Crystal	Symmetry	System	Method	Remark	Surface formation energy [J m⁻²]
PrOs2Si2	I4/mmm	(001) surface	r²SCAN	-	1.54
Ca3BeO	Pm-3m	(210) surface	r²SCAN	-	0.84
MgSi3P2	I-4m2	(116) surface	r²SCAN	-	1.00
V2Mo3	R-3m	(02-21) surface	r²SCAN	-	3.28
CdGeTeO6	P312	(0001) surface	r²SCAN	may be polar	1.94
WP	I41md	(110) surface	r²SCAN	-	1.83
Bi8Zr3Ti5O28	P1	(101) surface	r²SCAN	-	0.91
Cs2NaIrF6	Fm-3m	(111) surface, alternative termination	r²SCAN	may be polar	0.65